DFT results

3C-SiC (space group F-43m), sheared by +0.75% between the [110] and [001] axes / DD-PBE0 / theoretical Eg (direct) 5.670 eV [lab value: unstrained SiC (3C, F-43m): smallest direct gap 6.0 eV (298 K)]
CaZrN2 (space group R-3m), at p = 4.5 GPa / LC-ωPBE / theoretical Eg (direct) 7.219 eV